- NiAl bicrystal (CsCl structure type) with Ni atoms replaced by Cu at its Σ9 (221)[1-10] symmetric tilt boundary, boundary loaded with 1.35 solute atoms per nm²: PBEsol (remark: not checked against measurements; a lower structure may exist) minimum E_seg with respect to an equivalent bulk NiAl site (negative if bound) -0.35 eV